Relaxed structures from a DFT study of Y on Al's site next to interstitial N in AlN (P63mc)

They can include metastable forms and reference structures, such as a clean host or a free molecule. Learned potentials proposed many of the starting structures, and made any amorphous part.

A periodic cell (Al149N151Y, charge +1, net moment 2 μB), relaxed in DD-r2SCAN (23.6% exact exchange):
301
Lattice="15.468 0 0 -7.734 13.3956 0 0 0 14.8518" pbc="T T T"
Al 9.28 1.778 -0.001
Al -1.545 4.464 -0.001
Al 4.638 4.464 -0.001
Al 0.003 7.145 0
Al 3.089 7.145 -0.001
Al 0.003 12.504 -0.001
Al 3.088 12.504 -0.001
N 9.284 6.823 1.791
N -4.388 9.985 1.804
N 7.463 9.995 1.794
N -0.001 1.798 1.891
N 3.095 1.798 1.891
N 6.192 1.784 1.883
N 9.28 1.768 1.889
N 12.369 1.782 1.881
N 7.708 4.392 1.885
N 10.856 4.388 1.881
N -1.545 4.468 1.893
N 1.547 4.471 1.889
N 4.64 4.469 1.893
N 0.001 7.143 1.893
N 3.094 7.144 1.893
N -3.11 7.151 1.902
N 6.206 7.154 1.899
N -1.486 9.832 1.889
N 1.544 9.825 1.887
N 4.571 9.833 1.889
N -6.189 12.506 1.894
N 0.008 12.505 1.889
N 3.082 12.506 1.889
N -3.05 12.565 1.88
N 6.139 12.568 1.879
Y 9.267 8.928 2.188
Al 1.547 0.913 2.473
Al 4.651 0.926 2.474
Al 7.733 0.89 2.471
Al 10.828 0.89 2.471
Al 13.909 0.928 2.474
Al 6.167 3.546 2.473
Al 9.283 3.544 2.466
Al 12.396 3.544 2.474
Al 0.005 3.582 2.475
Al 3.09 3.583 2.475
Al 10.857 6.144 2.47
Al 1.547 6.25 2.475
Al 7.711 6.151 2.462
Al -1.544 6.252 2.477
Al 4.641 6.253 2.475
Al 0.024 8.927 2.477
Al 3.064 8.927 2.476
Al -3.015 8.953 2.466
Al 6.101 8.957 2.459
Al -1.534 11.621 2.467
Al 1.545 11.609 2.471
Al 4.625 11.623 2.465
Al -4.579 11.697 2.464
Al 7.667 11.701 2.465
N 1.548 0.925 4.365
N 4.649 0.932 4.366
N 7.73 0.888 4.367
N 10.83 0.887 4.367
N 13.915 0.931 4.365
N 9.281 3.55 4.372
N 12.408 3.536 4.365
N 0.006 3.587 4.366
N 3.093 3.589 4.366
N 6.166 3.554 4.366
N 10.89 6.113 4.372
N 7.71 6.173 4.369
N -1.547 6.258 4.37
N 1.55 6.256 4.366
N 4.651 6.262 4.369
N 9.545 8.368 4.403
N -3.084 8.947 4.371
N 0.01 8.927 4.369
N 3.085 8.926 4.369
N 6.188 8.944 4.366
N -1.544 11.615 4.368
N 1.546 11.605 4.366
N 4.638 11.614 4.368
N -4.59 11.723 4.363
N 7.679 11.733 4.364
N 9.234 9.567 4.482
Al -0.001 1.808 4.951
Al 3.096 1.808 4.951
Al 6.191 1.786 4.959
Al 9.28 1.763 4.953
Al 12.374 1.778 4.961
Al 7.703 4.389 4.959
Al 10.872 4.363 4.964
Al -1.54 4.467 4.951
Al 1.548 4.474 4.953
Al 4.637 4.471 4.952
Al -3.1 7.132 4.957
Al 0.004 7.142 4.953
Al 3.094 7.142 4.952
Al 6.199 7.14 4.961
Al -1.511 9.829 4.955
Al 1.547 9.824 4.957
Al 4.605 9.828 4.953
Al -4.436 10.023 5.038
Al 7.507 10.041 5.045
Al -6.188 12.549 4.953
Al 0.007 12.501 4.951
Al 3.085 12.5 4.951
Al -3.049 12.572 4.961
Al 6.142 12.576 4.961
Al 9.31 6.718 5.081
N -0.002 1.792 6.842
N 3.096 1.792 6.842
N 6.19 1.784 6.847
N 9.28 1.777 6.843
N 12.372 1.781 6.849
N -1.548 4.466 6.843
N 1.547 4.469 6.843
N 4.643 4.467 6.842
N 7.733 4.454 6.849
N 0 7.145 6.842
N 3.095 7.145 6.842
N -1.548 9.823 6.845
N 1.547 9.823 6.844
N 4.641 9.822 6.843
N -6.188 12.507 6.849
N 0.001 12.5 6.841
N 3.092 12.499 6.841
N 10.83 4.447 6.855
N -3.102 7.144 6.852
N 6.195 7.145 6.853
N 9.281 7.096 6.891
N -4.627 9.839 6.868
N 7.714 9.839 6.873
N -3.089 12.51 6.851
N 6.182 12.51 6.852
Al 1.547 0.907 7.427
Al 4.64 0.903 7.435
Al 7.734 0.888 7.431
Al 10.826 0.887 7.432
Al 13.922 0.903 7.437
Al 0.002 3.578 7.428
Al 3.093 3.578 7.428
Al 6.18 3.566 7.435
Al 9.28 3.555 7.437
Al 12.384 3.562 7.439
Al -1.542 6.25 7.427
Al 4.636 6.25 7.428
Al 1.547 6.253 7.428
Al 0.003 8.928 7.43
Al 3.089 8.928 7.43
Al 9.28 8.923 7.43
Al -1.542 11.612 7.432
Al 1.546 11.609 7.429
Al 4.635 11.612 7.432
Al 7.712 6.228 7.473
Al 10.852 6.225 7.474
Al -3.081 8.924 7.453
Al 6.171 8.924 7.459
Al -4.639 11.635 7.461
Al 7.732 11.637 7.464
N 1.547 0.899 9.314
N 4.638 0.896 9.32
N 7.733 0.89 9.318
N 10.827 0.89 9.319
N 13.923 0.896 9.321
N 0.001 3.575 9.317
N 3.093 3.575 9.317
N 6.184 3.571 9.32
N 9.28 3.566 9.321
N 12.378 3.57 9.322
N 7.731 6.246 9.348
N 10.83 6.246 9.348
N -1.545 6.251 9.314
N 1.547 6.253 9.317
N 4.638 6.251 9.315
N -3.097 8.931 9.335
N -0.001 8.93 9.316
N 3.093 8.93 9.316
N 6.188 8.931 9.339
N 9.28 8.927 9.319
N -4.641 11.61 9.339
N -1.546 11.61 9.317
N 1.546 11.609 9.317
N 4.638 11.609 9.317
N 7.734 11.611 9.341
Al 0.001 1.792 9.903
Al 3.093 1.792 9.903
Al 6.188 1.784 9.904
Al 9.28 1.779 9.906
Al 12.373 1.784 9.904
Al -1.544 4.466 9.904
Al 1.547 4.468 9.903
Al 4.638 4.466 9.904
Al 7.733 4.451 9.911
Al 10.828 4.45 9.91
Al -3.083 7.14 9.911
Al 0.001 7.144 9.903
Al 3.091 7.144 9.903
Al 6.177 7.139 9.912
Al 9.281 7.145 9.926
Al -4.645 9.821 9.924
Al -1.541 9.827 9.905
Al 1.546 9.824 9.901
Al 4.632 9.827 9.906
Al 7.738 9.821 9.924
Al -6.187 12.517 9.91
Al -3.086 12.508 9.906
Al 0.001 12.502 9.905
Al 3.09 12.502 9.905
Al 6.178 12.508 9.906
N 0 1.791 11.791
N 3.093 1.791 11.791
N 6.188 1.785 11.789
N 9.28 1.782 11.793
N 12.372 1.784 11.789
N -1.545 4.467 11.792
N 1.547 4.468 11.792
N 4.639 4.466 11.792
N 7.734 4.454 11.791
N 10.827 4.453 11.791
N -3.085 7.141 11.789
N 0 7.144 11.791
N 3.092 7.144 11.791
N 6.178 7.14 11.79
N 9.28 7.152 11.829
N -4.65 9.82 11.827
N -1.542 9.827 11.788
N 1.546 9.824 11.788
N 4.632 9.828 11.788
N 7.741 9.82 11.827
N -6.187 12.516 11.787
N -3.087 12.508 11.788
N 0 12.502 11.792
N 3.091 12.502 11.792
N 6.178 12.508 11.788
Al 1.547 0.905 12.379
Al 4.641 0.9 12.372
Al 7.733 0.891 12.376
Al 10.827 0.891 12.376
Al 13.92 0.9 12.372
Al 0.001 3.576 12.377
Al 3.092 3.575 12.377
Al 6.182 3.568 12.375
Al 9.28 3.564 12.378
Al 12.379 3.567 12.374
Al -1.54 6.249 12.382
Al 4.633 6.249 12.381
Al 7.717 6.237 12.361
Al 10.845 6.237 12.361
Al 1.546 6.252 12.377
Al -3.077 8.923 12.364
Al 0.003 8.93 12.374
Al 3.087 8.93 12.374
Al 6.167 8.924 12.362
Al 9.28 8.93 12.438
Al -4.639 11.631 12.361
Al -1.544 11.611 12.376
Al 1.546 11.609 12.376
Al 4.635 11.612 12.376
Al 7.731 11.633 12.359
N 7.702 6.222 14.238
N 10.86 6.221 14.237
N -3.061 8.919 14.243
N 6.149 8.919 14.24
N -4.635 11.652 14.239
N 7.726 11.655 14.236
N 1.547 0.906 14.27
N 4.64 0.907 14.258
N 7.733 0.891 14.265
N 10.827 0.891 14.264
N 13.921 0.908 14.257
N 0.002 3.578 14.266
N 3.092 3.578 14.267
N 6.177 3.565 14.26
N 9.28 3.566 14.267
N 12.385 3.565 14.259
N -1.542 6.25 14.273
N 1.546 6.252 14.267
N 4.635 6.25 14.273
N 0.007 8.927 14.261
N 3.082 8.927 14.261
N -1.546 11.61 14.267
N 1.546 11.608 14.266
N 4.637 11.611 14.267
N 9.277 8.929 14.415
Al -0.002 1.795 14.849
Al 3.095 1.795 14.849
Al 6.187 1.785 14.846
Al 12.373 1.785 14.845
Al 7.723 4.438 14.847
Al 10.839 4.438 14.846
Al 1.547 4.469 14.85
Al 9.282 7.022 14.792
Al -3.089 7.14 14.847
Al 6.182 7.141 14.843
Al -1.524 9.826 14.85
Al 1.545 9.824 14.849
Al 4.613 9.826 14.849
Al -4.545 9.885 14.796
Al 7.632 9.889 14.79
Al -6.189 12.518 14.842
Al -3.08 12.527 14.845
Al 6.171 12.529 14.845

A periodic cell (Al149N151Y, net moment 1 μB), relaxed in DD-r2SCAN (23.6% exact exchange):
301
Lattice="15.468 0 0 -7.734 13.3956 0 0 0 14.8518" pbc="T T T"
Al -0.001 1.789 0
Al 3.094 1.787 0.001
Al 9.28 1.781 -0.001
Al -1.545 4.464 0
Al 1.546 4.465 0
Al 4.637 4.462 0
Al 0.001 7.145 0.001
Al 3.088 7.144 0
Al 0.001 12.503 -0.001
Al 3.088 12.505 -0.001
N 9.283 6.828 1.796
N -4.424 9.949 1.827
N 7.461 9.985 1.796
N 0.002 1.792 1.893
N 3.094 1.79 1.893
N 6.188 1.78 1.885
N 9.28 1.772 1.888
N 12.369 1.784 1.88
N 7.706 4.392 1.883
N 10.856 4.39 1.875
N -1.542 4.465 1.893
N 1.548 4.467 1.89
N 4.637 4.465 1.893
N -3.101 7.147 1.899
N 0.003 7.144 1.893
N 3.092 7.142 1.893
N 6.199 7.152 1.895
N -1.486 9.835 1.879
N 1.542 9.828 1.885
N 4.563 9.836 1.883
N -6.189 12.495 1.899
N 0.01 12.509 1.887
N 3.081 12.51 1.888
N -3.053 12.55 1.879
N 6.136 12.566 1.875
Y 9.235 8.905 2.371
Al 1.548 0.896 2.482
Al 4.65 0.912 2.479
Al 7.734 0.891 2.472
Al 10.828 0.894 2.471
Al 13.909 0.924 2.476
Al 6.168 3.545 2.476
Al 12.394 3.547 2.476
Al 0.006 3.576 2.478
Al 3.09 3.574 2.477
Al 9.284 3.55 2.466
Al 1.546 6.248 2.477
Al 7.71 6.153 2.458
Al 10.86 6.15 2.472
Al -1.544 6.251 2.482
Al 4.639 6.251 2.476
Al 0.02 8.93 2.479
Al 3.06 8.928 2.476
Al -3.012 8.954 2.483
Al 6.09 8.959 2.458
Al -1.532 11.619 2.471
Al 1.545 11.611 2.472
Al 4.623 11.624 2.466
Al -4.58 11.669 2.483
Al 7.662 11.689 2.472
N 1.552 0.9 4.371
N 4.656 0.923 4.37
N 7.736 0.897 4.367
N 10.829 0.894 4.368
N 13.909 0.936 4.366
N 12.405 3.54 4.366
N 0.008 3.578 4.368
N 3.094 3.578 4.368
N 6.175 3.564 4.367
N 9.282 3.558 4.369
N 10.904 6.113 4.362
N 1.551 6.25 4.368
N 7.721 6.209 4.361
N -1.539 6.254 4.371
N 4.646 6.255 4.368
N 0.033 8.929 4.37
N 3.08 8.925 4.367
N 6.144 8.941 4.361
N -2.987 8.96 4.366
N -1.519 11.626 4.368
N 1.551 11.61 4.367
N 4.628 11.618 4.369
N -4.562 11.688 4.366
N 7.652 11.746 4.362
N 9.825 8.475 4.534
N 9.158 9.63 4.534
Al -3.098 7.16 4.944
Al -6.176 12.491 4.944
Al 0.005 1.792 4.951
Al 3.097 1.79 4.951
Al 6.193 1.79 4.959
Al 9.28 1.776 4.953
Al 12.373 1.786 4.962
Al 7.716 4.421 4.955
Al 10.869 4.382 4.964
Al -1.539 4.467 4.951
Al 1.549 4.467 4.952
Al 4.637 4.467 4.952
Al 9.335 6.83 5.024
Al 0.005 7.146 4.951
Al 3.093 7.142 4.952
Al 6.193 7.148 4.956
Al -1.486 9.842 4.961
Al 1.553 9.828 4.959
Al 4.592 9.831 4.955
Al -4.501 9.905 5.018
Al 7.489 10.028 5.024
Al -3.047 12.546 4.961
Al 0.015 12.511 4.953
Al 3.084 12.508 4.953
Al 6.135 12.581 4.964
N 0 1.788 6.843
N 3.096 1.788 6.843
N 6.192 1.788 6.848
N 9.281 1.783 6.844
N -1.546 4.465 6.843
N 1.548 4.467 6.843
N 4.64 4.465 6.843
N 7.731 4.457 6.846
N -3.098 7.148 6.846
N 0.003 7.146 6.843
N 3.093 7.145 6.843
N 6.187 7.145 6.849
N 1.55 9.827 6.848
N 4.631 9.826 6.846
N -6.187 12.497 6.846
N 0.007 12.507 6.845
N 3.091 12.505 6.844
N 12.372 1.785 6.851
N 10.832 4.449 6.855
N 9.273 7.097 6.878
N -4.609 9.842 6.889
N -1.53 9.831 6.855
N 7.688 9.841 6.878
N -3.079 12.514 6.855
N 6.175 12.515 6.855
Al 1.548 0.894 7.42
Al 4.643 0.9 7.433
Al 7.736 0.893 7.432
Al 10.826 0.893 7.432
Al 13.921 0.903 7.437
Al 0.002 3.574 7.426
Al 3.092 3.572 7.427
Al 6.182 3.569 7.432
Al 9.28 3.564 7.433
Al 12.383 3.568 7.437
Al 4.635 6.249 7.426
Al -1.546 6.253 7.42
Al 1.546 6.251 7.427
Al -3.076 8.932 7.445
Al 0.007 8.93 7.433
Al 3.088 8.928 7.432
Al 9.282 8.931 7.395
Al -4.631 11.625 7.445
Al -1.538 11.615 7.435
Al 1.548 11.612 7.432
Al 4.633 11.614 7.433
Al 7.718 6.236 7.456
Al 10.844 6.237 7.453
Al 6.165 8.925 7.456
Al 7.729 11.631 7.453
N 1.547 0.896 9.312
N 4.64 0.897 9.321
N 7.734 0.894 9.32
N 10.827 0.893 9.32
N 13.922 0.897 9.322
N 0.001 3.573 9.316
N 3.092 3.573 9.317
N 6.184 3.572 9.319
N 9.279 3.569 9.32
N 12.378 3.572 9.322
N 4.636 6.249 9.315
N 7.728 6.247 9.338
N 10.829 6.248 9.336
N -1.544 6.25 9.312
N 1.547 6.251 9.317
N -3.089 8.93 9.334
N 0.003 8.929 9.321
N 3.091 8.929 9.319
N 6.18 8.928 9.338
N 9.276 8.928 9.303
N -4.639 11.614 9.334
N -1.543 11.612 9.322
N 1.547 11.61 9.32
N 4.636 11.61 9.32
N 7.732 11.613 9.336
Al 0.003 1.789 9.902
Al 3.092 1.788 9.901
Al 6.187 1.786 9.903
Al 9.28 1.784 9.905
Al 12.374 1.786 9.904
Al -1.543 4.467 9.902
Al 1.547 4.466 9.902
Al 4.637 4.464 9.903
Al 7.732 4.457 9.907
Al 10.828 4.458 9.904
Al -3.085 7.142 9.904
Al 0 7.143 9.901
Al 3.091 7.142 9.903
Al 6.177 7.139 9.909
Al 9.279 7.15 9.909
Al -4.647 9.82 9.903
Al -1.542 9.826 9.904
Al 1.546 9.824 9.903
Al 4.631 9.827 9.907
Al 7.737 9.82 9.909
Al -6.185 12.511 9.904
Al -3.089 12.506 9.904
Al 0.001 12.504 9.905
Al 3.091 12.504 9.905
Al 6.18 12.507 9.904
N 0.001 1.788 11.79
N 3.092 1.788 11.791
N 6.187 1.785 11.79
N 9.28 1.784 11.792
N 12.372 1.785 11.789
N -1.544 4.466 11.79
N 1.547 4.466 11.792
N 4.637 4.464 11.792
N 7.732 4.455 11.789
N 10.827 4.456 11.787
N -3.086 7.14 11.786
N 0 7.142 11.791
N 3.091 7.143 11.792
N 6.177 7.139 11.788
N 9.279 7.15 11.813
N -4.651 9.818 11.81
N -1.543 9.826 11.789
N 1.545 9.825 11.79
N 4.63 9.827 11.789
N 7.738 9.819 11.813
N -6.187 12.512 11.786
N -3.09 12.505 11.789
N 0.001 12.504 11.792
N 3.09 12.504 11.792
N 6.179 12.507 11.787
Al 1.546 0.897 12.38
Al 4.639 0.895 12.373
Al 7.733 0.892 12.376
Al 10.827 0.893 12.376
Al 13.921 0.898 12.372
Al 0 3.573 12.377
Al 3.091 3.572 12.378
Al 6.182 3.568 12.374
Al 9.28 3.568 12.375
Al 12.378 3.57 12.372
Al -1.544 6.25 12.38
Al 4.633 6.248 12.38
Al 7.721 6.241 12.361
Al 10.84 6.242 12.36
Al 1.545 6.25 12.378
Al -3.085 8.925 12.364
Al 0.001 8.929 12.373
Al 3.087 8.929 12.374
Al 6.171 8.925 12.361
Al 9.278 8.929 12.426
Al -4.641 11.62 12.364
Al -1.546 11.611 12.375
Al 1.545 11.61 12.376
Al 4.636 11.612 12.375
Al 7.732 11.625 12.36
N 7.706 6.226 14.239
N 10.854 6.227 14.236
N -3.072 8.921 14.245
N 6.15 8.919 14.239
N -4.638 11.634 14.245
N 7.726 11.645 14.236
N 1.547 0.898 14.271
N 4.639 0.9 14.259
N 7.732 0.893 14.265
N 10.827 0.893 14.264
N 13.921 0.905 14.256
N 0.002 3.574 14.267
N 3.091 3.572 14.268
N 6.177 3.564 14.26
N 9.28 3.567 14.264
N 12.384 3.566 14.256
N -1.543 6.249 14.271
N 1.545 6.25 14.268
N 4.633 6.248 14.271
N 0.005 8.926 14.259
N 3.081 8.926 14.26
N -1.545 11.611 14.262
N 1.545 11.609 14.265
N 4.635 11.612 14.264
N 9.271 8.925 14.382
Al 6.185 1.782 14.848
Al 12.374 1.786 14.846
Al 7.724 4.443 14.845
Al 10.837 4.445 14.844
Al 9.281 7.048 14.807
Al -3.092 7.143 14.85
Al 6.182 7.142 14.841
Al -1.532 9.825 14.847
Al 1.542 9.824 14.848
Al 4.616 9.826 14.845
Al -4.577 9.861 14.827
Al 7.651 9.873 14.807
Al -6.188 12.506 14.85
Al -3.086 12.515 14.847
Al 6.174 12.522 14.844

A periodic cell (Al149N151Y, charge -1), relaxed in DD-r2SCAN (23.6% exact exchange):
301
Lattice="15.468 0 0 -7.734 13.3956 0 0 0 14.8518" pbc="T T T"
Al -0.001 1.787 0.003
Al 3.093 1.785 0.002
Al 6.184 1.784 -0.001
Al 9.28 1.785 0.002
Al -1.547 4.465 0.003
Al 1.545 4.465 0.002
Al 4.637 4.462 0.002
Al 7.724 4.45 -0.001
Al 10.836 4.454 0
Al -3.096 7.145 -0.001
Al -0.002 7.146 0.002
Al 3.088 7.144 0.002
Al 1.543 9.823 -0.001
Al 4.622 9.824 -0.001
Al -6.189 12.501 -0.001
Al 0 12.503 0
Al 3.091 12.504 0.002
Al 6.181 12.517 0
N 9.277 6.802 1.771
N -4.371 9.98 1.788
N 7.435 9.993 1.771
N 0.002 1.792 1.894
N 3.093 1.79 1.894
N 6.189 1.784 1.886
N 9.281 1.775 1.889
N 12.371 1.785 1.883
N 7.702 4.394 1.886
N 10.858 4.396 1.88
N -1.542 4.465 1.894
N 1.547 4.466 1.891
N 4.634 4.464 1.895
N -3.104 7.149 1.897
N 0.002 7.144 1.894
N 3.089 7.141 1.894
N 6.195 7.15 1.894
N -1.476 9.835 1.878
N 1.545 9.828 1.886
N 4.561 9.833 1.886
N -6.189 12.492 1.897
N 0.012 12.511 1.886
N 3.083 12.51 1.889
N -3.049 12.56 1.878
N 6.142 12.566 1.88
Y 9.278 8.929 2.328
Al 1.547 0.889 2.484
Al 4.651 0.913 2.484
Al 7.734 0.894 2.473
Al 10.829 0.895 2.473
Al 13.91 0.919 2.481
Al 6.169 3.549 2.48
Al 0.003 3.575 2.481
Al 3.088 3.573 2.479
Al 9.285 3.558 2.469
Al 12.391 3.551 2.481
Al 1.544 6.248 2.479
Al 7.718 6.164 2.466
Al 10.842 6.17 2.493
Al -1.552 6.255 2.484
Al 4.64 6.252 2.478
Al 0.022 8.931 2.483
Al 3.063 8.927 2.48
Al -3.014 8.957 2.494
Al 6.103 8.962 2.466
Al -1.533 11.619 2.471
Al 1.547 11.611 2.473
Al 4.63 11.622 2.469
Al -4.579 11.667 2.494
Al 7.67 11.664 2.493
N 1.551 0.897 4.372
N 4.661 0.93 4.373
N 7.738 0.899 4.368
N 10.827 0.894 4.371
N 13.904 0.937 4.371
N 12.403 3.537 4.371
N 0.006 3.577 4.37
N 3.092 3.577 4.37
N 6.177 3.567 4.372
N 9.279 3.553 4.372
N 10.906 6.094 4.376
N 1.549 6.25 4.37
N 7.721 6.21 4.369
N -1.542 6.255 4.372
N 4.644 6.254 4.37
N 9.871 8.424 4.359
N 0.041 8.932 4.373
N 3.083 8.926 4.372
N 6.144 8.941 4.369
N -2.961 8.968 4.37
N 9.136 9.696 4.359
N -1.509 11.633 4.368
N 1.553 11.611 4.368
N 4.622 11.619 4.372
N -4.543 11.707 4.37
N 7.636 11.757 4.376
Al 0.004 1.787 4.95
Al 3.096 1.785 4.95
Al -1.545 4.47 4.95
Al -0.001 7.148 4.95
Al -3.118 7.173 4.933
Al -4.572 9.864 4.935
Al -6.175 12.468 4.933
Al 6.196 1.794 4.96
Al 9.28 1.777 4.954
Al 12.372 1.785 4.964
Al 7.722 4.432 4.957
Al 10.863 4.381 4.97
Al 1.547 4.466 4.952
Al 4.638 4.467 4.952
Al 9.34 6.896 5.018
Al 3.093 7.143 4.952
Al 6.197 7.151 4.954
Al -1.484 9.849 4.963
Al 1.557 9.829 4.96
Al 4.605 9.831 4.957
Al 7.548 10 5.018
Al -3.041 12.545 4.963
Al 0.018 12.514 4.953
Al 3.084 12.508 4.954
Al 6.131 12.577 4.97
N -0.002 1.788 6.844
N 3.095 1.788 6.843
N 9.28 1.782 6.846
N -1.547 4.464 6.844
N 1.546 4.466 6.844
N 4.638 4.464 6.844
N -3.102 7.147 6.842
N 0.001 7.147 6.843
N 3.09 7.144 6.844
N -4.622 9.835 6.848
N -6.189 12.496 6.842
N 0.009 12.509 6.846
N 3.089 12.506 6.846
N 6.192 1.788 6.851
N 12.37 1.784 6.855
N 10.83 4.441 6.863
N 7.729 4.453 6.85
N 6.182 7.143 6.851
N 9.266 7.093 6.887
N -1.526 9.835 6.858
N 1.55 9.828 6.851
N 4.626 9.826 6.85
N 7.682 9.838 6.887
N -3.074 12.516 6.858
N 6.167 12.518 6.863
Al 1.547 0.888 7.413
Al 4.642 0.899 7.431
Al 7.735 0.894 7.433
Al 10.825 0.893 7.434
Al 13.919 0.903 7.438
Al 0 3.573 7.425
Al 3.09 3.571 7.426
Al 6.181 3.569 7.431
Al 9.278 3.564 7.434
Al 12.381 3.567 7.438
Al 4.634 6.248 7.424
Al 10.837 6.238 7.442
Al -1.552 6.256 7.413
Al 1.543 6.251 7.426
Al -3.089 8.937 7.415
Al 0.005 8.931 7.431
Al 3.087 8.928 7.431
Al 9.279 8.931 7.369
Al -4.633 11.611 7.415
Al -1.537 11.616 7.433
Al 1.547 11.612 7.433
Al 4.631 11.613 7.434
Al 7.726 11.626 7.442
Al 7.718 6.236 7.451
Al 6.165 8.925 7.451
N 1.546 0.897 9.307
N 4.639 0.899 9.319
N 7.734 0.894 9.322
N 10.826 0.893 9.323
N 13.921 0.899 9.324
N 0 3.573 9.316
N 3.09 3.573 9.317
N 6.181 3.571 9.319
N 9.277 3.567 9.321
N 12.378 3.57 9.324
N -1.545 6.25 9.307
N 1.545 6.25 9.317
N 4.631 6.247 9.314
N 7.723 6.244 9.337
N 10.829 6.246 9.33
N -3.092 8.932 9.316
N 0.003 8.928 9.319
N 3.089 8.927 9.32
N 6.175 8.926 9.337
N 9.276 8.929 9.292
N -4.639 11.612 9.316
N -1.541 11.614 9.32
N 1.546 11.61 9.322
N 4.633 11.61 9.321
N 7.729 11.615 9.33
Al 0.003 1.788 9.9
Al 3.09 1.787 9.898
Al 6.185 1.786 9.903
Al 9.279 1.784 9.907
Al 12.373 1.787 9.906
Al -1.545 4.468 9.9
Al 1.545 4.465 9.901
Al 4.635 4.464 9.902
Al 7.73 4.457 9.904
Al 10.827 4.459 9.9
Al -3.088 7.145 9.889
Al -0.002 7.142 9.898
Al 3.089 7.142 9.902
Al 6.174 7.138 9.903
Al 9.278 7.152 9.895
Al -4.649 9.819 9.888
Al -1.545 9.825 9.892
Al 1.544 9.823 9.903
Al 4.63 9.826 9.904
Al 7.738 9.819 9.895
Al -6.185 12.508 9.89
Al -3.092 12.504 9.892
Al 0 12.504 9.906
Al 3.09 12.504 9.907
Al 6.18 12.507 9.9
N 0.001 1.788 11.79
N 3.091 1.788 11.788
N 6.187 1.785 11.79
N 9.279 1.784 11.794
N 12.372 1.786 11.791
N -1.545 4.466 11.79
N 1.545 4.465 11.792
N 4.636 4.464 11.791
N 7.731 4.454 11.786
N 10.826 4.456 11.783
N -3.085 7.141 11.772
N -0.001 7.142 11.788
N 3.089 7.142 11.792
N 6.173 7.137 11.781
N 9.278 7.15 11.801
N -4.649 9.819 11.797
N -1.542 9.827 11.779
N 1.545 9.825 11.79
N 4.628 9.828 11.786
N 7.737 9.819 11.801
N -6.187 12.513 11.772
N -3.089 12.507 11.779
N 0.001 12.504 11.793
N 3.09 12.504 11.794
N 6.177 12.508 11.783
Al 1.546 0.894 12.378
Al 4.638 0.894 12.371
Al 7.732 0.893 12.378
Al 10.827 0.894 12.379
Al 13.921 0.896 12.374
Al -0.001 3.572 12.378
Al 3.09 3.571 12.378
Al 6.182 3.569 12.376
Al 9.28 3.57 12.377
Al 12.376 3.572 12.373
Al 4.633 6.248 12.381
Al 7.72 6.242 12.353
Al 10.839 6.244 12.351
Al -1.547 6.251 12.378
Al 1.543 6.251 12.378
Al -3.084 8.925 12.352
Al -0.001 8.93 12.371
Al 3.087 8.929 12.376
Al 6.171 8.924 12.353
Al 9.279 8.93 12.417
Al -4.641 11.622 12.352
Al -1.548 11.61 12.371
Al 1.545 11.609 12.378
Al 4.638 11.611 12.377
Al 7.733 11.625 12.351
N 7.701 6.226 14.226
N 10.857 6.229 14.223
N -3.063 8.918 14.227
N 6.148 8.916 14.226
N -4.637 11.643 14.227
N 7.728 11.647 14.223
N 1.546 0.898 14.269
N 4.639 0.902 14.256
N 7.733 0.894 14.266
N 10.827 0.894 14.266
N 13.92 0.904 14.257
N 0 3.573 14.267
N 3.09 3.572 14.268
N 6.177 3.566 14.261
N 9.28 3.57 14.265
N 12.382 3.568 14.257
N -1.544 6.25 14.269
N 1.544 6.25 14.268
N 4.631 6.247 14.271
N 0.006 8.927 14.256
N 3.082 8.926 14.261
N -1.546 11.611 14.259
N 1.546 11.609 14.266
N 4.637 11.611 14.265
N 9.277 8.929 14.364
Al 12.375 1.787 14.85
Al 9.28 7.047 14.802
Al 6.184 7.144 14.843
Al -4.563 9.869 14.809
Al 7.648 9.873 14.802
Al -1.534 9.824 14.85
Al -3.088 12.515 14.85
